DFT results

- ordered In₀.₈Al₀.₂Sb (space group I4̄), Ti at the Al position, 1 in 4: vdW-DF2 (remark: doubtful: the moment doesn't fit the electron count, so bands are partly filled on this k-mesh) net magnetic moment of the simulation cell (spin only) 0.750 μB, maximum atom-resolved spin moment 0.793 μB
- Zn₄LaBa (space group P6/mmm): DFT-HSE06 ΔH_f -0.30 eV per atom
- MnPt7Ge2 (space group I4/mmm): DFT-r2SCAN lattice constant a 3.980 angstrom, unit cell dimension c 20.17 angstrom, ρ_calc 16.28 g/cc, mean NN distance 2.567 angstrom, minimum atomic pair distance r_min 2.505 angstrom
- (100) ordered Mg₀.₅Zn₀.₅Te surface (space group Pna2₁), 11.4 Å film: DFT-HSE06 computed E_gap 2.95 eV